Calculated properties

We ran DD-PBE0 on HSE06 geometries on Mg incorporated on the Al sublattice next to Hf incorporated on the Al sublattice in theta-Al2O3 (charge -1, spin 1/2, on the Al site with 6 O at a mean 1.93 Å and the Al site with 6 O at a mean 1.93 Å, about C1 symmetry, nucleus: O with 2 Al at 1.75 to 1.82 Å and 1 Hf at 2.05 Å, 2.05 Å from the atom with the most spin) and found that its Fermi contact hyperfine coupling a_iso of ¹⁷O is -30.9 MHz, its uniaxial hyperfine constant b of the oxygen-17 nucleus (A∥ = a + 2b) is -8.54 MHz, its ¹⁷O quadrupolar coupling constant CQ is -1.26 MHz and its atomic spin population (Voronoi partitioning) is 0.080 electrons.
We ran LAK on r2SCAN geometries on a Ga atom (neighbours O at 1.89, 1.93, 2.02 and 2.05 Å; H at 1.56 Å; nearest metal Ga at 3.01 Å; 1.56 Å from the defect) at interstitial H (charge -1; as H on metal; nearest metals Ga at 1.6 Å, Zn at 2.7 Å, Ga at 3.1 Å, Ga at 3.2 Å and Zn at 3.3 Å) in amorphous In-Ga-Zn oxide (In:Ga:Zn = 1:4:1) (remark: such values missed their lab check; a learned potential made the glass; usually not the lowest form at this charge) and found that its NQCC C_Q for Ga-71 is -31.5 MHz and its electric-field-gradient (EFG) asymmetry η is 0.15.
When a surface Ta atom (bonded to 5 N, and to F of the adsorbate; 0.6 Å below the adsorbate-free surface's top heavy atom; one of 2 alike) beside intact adsorbed BF3 on bare cubic TaN(100), distorted (coverage 0.65 per nm²) is calculated with r2SCAN ΔSCF on r2SCAN+rVV10 geometries (remark: its lab check passed, but had no case like this; the thin slab distorts; the surface is metastable, as it has a lower form; the slab is probably too thin, so it may be 0.4 eV off; its calibration, in a metal, may not carry over), the binding energy of the Ta 4f7/2 photoemission line (zero at the Fermi level, calibrated using one measured line) is 23.96 eV.
When Rh incorporated on the Y sublattice in rhombohedral YOF is calculated with r²SCAN, the Bader charge of the Rh atom in charge state +3 is 1.99 e, the Bader charge of the Rh atom in charge state +2 is 1.81 e, the Bader charge of the Rh atom in charge state +1 is 1.62 e, the Bader charge of the Rh atom in charge state 0 is 1.40 e, the Bader charge of the Rh atom in charge state -1 is 0.95 e and the Bader charge of the Rh atom in charge state -2 is 0.49 e.
We ran LC-ωPBE-D3(BJ)/SMD//B3LYP-D4 on the oxidation of the Cd–S bond in the CdS cluster model Cd(OH)(H2O)2-SH by H2O2 in aqueous solution (3 further explicit waters, etchant at 1 mol/L, multistep oxidation) (remark: this method missed its lab check; includes the metal's uptake of water; the metal may hold too few waters) and found that its Gibbs free energy of the reactant complex relative to the separated reactants at 25 °C is -1.0 kJ/mol, its Gibbs energy of the first transition state relative to the separated reactants (Cd-O forms and Cd-O breaks, 25 °C) is 22.6 kJ/mol, its Gibbs energy with respect to the infinitely separated reactants of the intermediate with the bond intact and a new group other than water coordinated to the metal at 25 °C is 2.3 kJ/mol, its ΔG(TS2) vs. separated reactants (S–O forming, Cd–S and O–O breaking, H transfer, 25 °C) is 149.3 kJ/mol and its ΔGPC relative to isolated reactants (T = 25 °C) is -148.1 kJ/mol.
When substitutional Ti on the Al site at the Al3Sc(111)/Ru(0001) coincidence interface (most stable site, one solute atom per 0.87 nm², matched at 3:13 surface cells, rotated by 16.1°, Ru strained by 2.7% and 2.7%) is calculated with r²SCAN (remark: an idealized interface, with no sites tried inside the Ru), the r_min(Ti–Ru) measured from the solute is 2.27 Å, the r_min(Ti–Al) measured from the solute is 2.70 Å, the r_min(Ti–Sc) measured from the solute is 2.97 Å, the Q_Bader(Ti solute) is 1.02 e, the on-site moment of the Ti solute by Hirshfeld population analysis is 0.00 μ_B and the Ti solute Voronoi volume is 16.3 Å³.
We ran HSE06 on r2SCAN+rVV10 geometries on polar orthorhombic (Pca21) Hf0.5Zr0.5O2 with Al on 12.5% of the cation sites and compensating vacancies on 3.12% of the O sites ((111) film at 0% biaxial strain, one quasi-random Hf14Zr14Al4O62 cell, uniform polarization reversal through the tetragonal structure) (remark: not checked against measurements; the polar phase is strongly distorted; a more distorted form of the stress-free polar phase is lower; the tetragonal structure is distorted; the reversed state isn't stable) and found that its barrier to the t-phase is 2.5 meV per formula unit.
When a C atom (in C2H6GaO; bonded to 3 H and C) of the adsorbed product of the step O-GaEt2* + H2O → O-GaEt(OH)* + C2H6 (earlier: GaEt3 binds at O-H and loses Et as C2H6) on OH-terminated m-HfO2(-111) (terminal OH: 2.3 nm⁻², bridging OH: 2.3 nm⁻²) (coverage 0.76 per nm²) is calculated with HSE06 ΔSCF on r2SCAN+rVV10 geometries (remark: not checked against measurements; the product may have lower forms), the ΔBE(C 1s) vs. C bonded to 3 H and C in GaEt3(g) is -0.15 eV.